At the r2SCAN meta-GGA level, a Cl-on-Al substitution in orthorhombic Al3Ni [Pnma] (the 4c Al site) (remark: not checked against measurements) shows a relative formation energy of Cl (most stable site = 0) under extreme Al-rich conditions, at which a native defect forms at no energy cost of 0.67 eV, a relative formation energy of Cl (most stable site = 0) under extreme Ni-rich conditions, at which a native defect forms at no energy cost of 0.00 eV and a formation energy above that of the most favorable Cl site, for chemical potentials at the middle of their allowed range of 0.00 eV.

According to r2SCAN meta-GGA, substitutional Cl (Cl_Mo) in the off-centre configuration in Al8Mo3 [C2/m, no. 12] (Mo at 4i, cell angle β = 101°) (remark: not checked against measurements; may not be converged with the cell's size) has a relative formation energy of Cl (most stable site = 0) under extreme Al-rich conditions, at which a native defect forms at no energy cost of 0.00 eV, a relative formation energy of Cl (most stable site = 0) under extreme Mo-rich conditions, at which a native defect forms at no energy cost of 1.29 eV and a formation energy above that of the most favorable Cl site, for chemical potentials at the middle of their allowed range of 0.00 eV.

According to r2SCAN meta-GGA, Cl_Sc in ScAl [Pm-3m, no. 221] (remark: not checked against measurements; may depend on the cell's size) has a relative formation energy of Cl (most stable site = 0) under extreme Sc-rich conditions, at which a native defect forms at no energy cost of 1.86 eV, a relative formation energy of Cl (most stable site = 0) under extreme Al-rich conditions, at which a native defect forms at no energy cost of 0.00 eV and a formation energy above that of the most favorable Cl site, for chemical potentials at the middle of their allowed range of 0.92 eV.

According to DFT (PBEsol), Cl on Cu's site in Cu3Al [Pmmn] (the 2b Cu site, with the a axis shorter than b) (remark: not checked against measurements) has a relative formation energy of Cl (most stable site = 0) under extreme Cu-rich conditions, at which a native defect forms at no energy cost of 0.36 eV, a relative formation energy of Cl (most stable site = 0) under extreme Al-rich conditions, at which a native defect forms at no energy cost of 0.00 eV and a formation energy above that of the most favorable Cl site, for chemical potentials at the middle of their allowed range of 0.00 eV.